r²SCAN-D4//ωB97X-D3(BJ) run on gas-phase dissociative electron attachment e⁻ + AuMe(PF3) → AuMe⁻ + PF3 (remark: not checked against measurements) finished: thermodynamic threshold energy at 0 K = 0.94 eV